DFT results

crystal	system	theory	remark	initial-state B 1s binding-energy shift from the perfect crystal (mean over 2 atoms 1.7 Å from the defect's centre) [eV]	initial-state B 1s binding-energy shift from the perfect crystal (one atom 1.9 Å from the defect's centre) [eV]	initial-state B 1s binding-energy shift from the perfect crystal (one atom 2.7 Å from the defect's centre) [eV]	initial-state B 1s binding-energy shift from the perfect crystal (one atom 2.9 Å from the defect's centre) [eV]	initial-state B 1s binding-energy shift from the perfect crystal (mean over 2 atoms 3.5 Å from the defect's centre) [eV]
h-boron nitride	B-Mg pair (BN–MgB), +1 charge state, lattice parameters fixed at experimental values	r2SCAN	such values missed their lab check, which had only other elements	1.60	0.84	0.71	1.59	1.37